{"compound": "monoclinic (NO2)7Pd(NO)(PF6)8", "space_group": "No. 8", "method": "HSE06+D3", "formation energy [eV/atom]": -1.9}
{"compound": "tetragonal Ba2La7As3Se4S2", "space_group": "No. 139", "method": "DFT (r2SCAN)", "formation energy [eV/atom]": -2.2}